First-principles data

compound  system  theory  remark  result
the fcc Cu(111) / Ta-terminated CuAl2-type Ta2Si(110) junction  listed from the bottom up, matched at 4:1 surface cells, strained by up to 0.2%, each crystal's close-packed rows turned from the last one's by 29°  PBEsol + SOC + Landauer transport  the same calculation in r2SCAN missed its lab check on sharp joins of pure metals; an idealized interface; a lower structure may exist  specific resistance 4.35 fΩ m²; mean electron reflection probability (incident from the lower Cu) 86.4 %; mean electron reflection probability (incident from the upper Ta2Si) 45.6 %; Landauer conductance per area 0.1517 ×10¹⁵ S/m²
the antiphase boundary on (0 0 1) with displacement vector 1/2[1 -1 0] in L12 Al3Li  -  LAK + Landauer transport  the same calculation in r2SCAN missed its lab check on pure metals' clean boundaries  specific resistance 0.416 fΩ m²; mean electron reflection probability 27.2 %; Landauer conductance per area 0.6549 ×10¹⁵ S/m²
Al-terminated θ-CuAl2(110) / 4 atomic planes of bcc Ta(110) / Al-terminated θ-CuAl2(110) junction  films in order from the bottom, supercell of 4/10/4 surface cells, strained ≤ 1.8% to match, close-packed rows of each film at 3° then 3° to those of the film below  r²SCAN + Landauer transport  this method missed its lab check on sharp joins of pure metals; an idealized interface; a layer is distorted or partly rebuilt; may not be converged; a lower structure may exist  specific resistance 2.02 fΩ m²; mean electron reflection probability 64.3 %; Landauer conductance per area 0.3185 ×10¹⁵ S/m²
the C11b MoSi2(110) / 11.3 F atoms per nm² / C11b MoSi2(110) junction  listed from the bottom up, close-packed rows parallel  LAK + Landauer transport  the same calculation in r2SCAN missed its lab check on sharp joins of pure metals; an idealized interface; sensitive to the cell, as the crystal has few channels  specific resistance 685 fΩ m²; mean electron reflection probability 98.6 %; Landauer conductance per area 0.001440 ×10¹⁵ S/m²
bcc Mo(110) / 15.5 O atoms per nm² / hcp Ru(0001) junction  stacking from bottom to top, 14:15 coincidence cell, strain ≤ 1.4%, close-packed rows rotated by 11° from one crystal to the next  PBEsol + Landauer transport  the same calculation in r2SCAN missed its lab check on sharp joins of pure metals; an idealized interface; a lower structure may exist  specific resistance 3.61 fΩ m²; mean electron reflection probability (incident from the lower Mo) 81.0 %; mean electron reflection probability (incident from the upper Ru) 86.0 %; Landauer conductance per area 0.2316 ×10¹⁵ S/m²
hcp-Ru(0001)/CsCl-type-OsSi(110) interface  stacking listed from the bottom, 15:8 coincidence supercell, up to 1.2% strain, close-packed rows aligned  PBEsol + SOC + Landauer transport  the same calculation in r2SCAN missed its lab check on sharp joins of pure metals; an idealized interface  specific resistance 4.59 fΩ m²; mean electron reflection probability (incident from the lower Ru) 90.3 %; mean electron reflection probability (incident from the upper OsSi) 55.4 %; Landauer conductance per area 0.1587 ×10¹⁵ S/m²
bcc-Mo(110)/F/bcc-Mo(110) with an interfacial F areal density of 7.1 nm⁻²  bottom-to-top order, close-packed directions parallel  r²SCAN + Landauer transport  this method missed its lab check on sharp joins of pure metals; an idealized interface  specific resistance 0.757 fΩ m²; mean electron reflection probability 46.7 %; Landauer conductance per area 0.6172 ×10¹⁵ S/m²
fcc Rh(111) / ~10 Å melt-quenched W2C / fcc Rh(111) junction  lowest-energy of 3 small models, layers bottom-up, close-packed directions parallel, leads aligned  r²SCAN + Landauer transport  this method missed its lab check on sharp joins of pure metals; a learned potential made the glass; it has moments that may be an artifact  specific resistance 2.47 fΩ m²; mean electron reflection probability 84.6 %; Landauer conductance per area 0.3419 ×10¹⁵ S/m²
(31-42) twin grain boundary in hcp ruthenium  -  LAK + Landauer transport  the same calculation in r2SCAN missed its lab check  specific resistance 0.847 fΩ m²; mean electron reflection probability 56.7 %; Landauer conductance per area 0.6700 ×10¹⁵ S/m²
fcc Cu/MnP-type PdSi interface with (111)/(010) orientation  stacking from bottom to top, 24:4 coincidence cell, strain ≤ 1.4%, close-packed rows rotated by 5° from one crystal to the next  PBEsol + Landauer transport  the same calculation in r2SCAN missed its lab check on sharp joins of pure metals; an idealized interface  specific resistance 0.989 fΩ m²; mean electron reflection probability (incident from the lower Cu) 63.4 %; mean electron reflection probability (incident from the upper PdSi) 17.1 %; Landauer conductance per area 0.4068 ×10¹⁵ S/m²
Σ11 (110) twist grain boundary in bcc W  -  LAK + Landauer transport  the same calculation in r2SCAN missed its lab check  specific resistance 2.25 fΩ m²; mean electron reflection probability 61.1 %; Landauer conductance per area 0.2717 ×10¹⁵ S/m²
Rh/H/Rh sandwich with fcc (111) leads and an H coverage of 3.6 atoms/nm²  layers listed bottom to top, parallel close-packed rows, the two electrodes aligned  r²SCAN + Landauer transport  this method missed its lab check on sharp joins of pure metals; an idealized interface; it has moments that may be an artifact  specific resistance 0.0239 fΩ m²; mean electron reflection probability 5.01 %; Landauer conductance per area 2.101 ×10¹⁵ S/m²
the fcc Cu(111) / P-3m1 Pt2Al3(11-20) junction  listed from the bottom up, matched at 20:3 surface cells, strained by up to 1.1%, each crystal's close-packed rows turned from the last one's by 14°  r²SCAN + Landauer transport  this method missed its lab check on sharp joins of pure metals; an idealized interface  specific resistance 0.767 fΩ m²; mean electron reflection probability (incident from the lower Cu) 59.6 %; mean electron reflection probability (incident from the upper Pt2Al3) 9.32 %; Landauer conductance per area 0.4492 ×10¹⁵ S/m²
bcc Mo(110) / Hf-terminated CuAl2-type Hf2Si(110) junction  stacking listed from the bottom, 10:3 coincidence supercell, up to 1% strain, close-packed rows aligned  LAK + Landauer transport  the same calculation in r2SCAN missed its lab check on sharp joins of pure metals; an idealized interface; a lower structure may exist  specific resistance 5.00 fΩ m²; mean electron reflection probability (incident from the lower Mo) 87.5 %; mean electron reflection probability (incident from the upper Hf2Si) 48.4 %; Landauer conductance per area 0.1360 ×10¹⁵ S/m²
Σ33 (118)[1-10] symmetric tilt grain boundary in fcc Al  -  r²SCAN + Landauer transport  this method missed its lab check  specific resistance 0.330 fΩ m²; mean electron reflection probability 32.5 %; Landauer conductance per area 0.9847 ×10¹⁵ S/m²
38.2°[111] (0 1 -1)/(-5 8 -3) ATGB in fcc Cu  -  r²SCAN + Landauer transport  this method missed its lab check  specific resistance 0.187 fΩ m²; mean electron reflection probability (incident from the (0 1 -1) grain) 19.1 %; mean electron reflection probability (incident from the (-5 8 -3) grain) 16.5 %; Landauer conductance per area 0.9491 ×10¹⁵ S/m²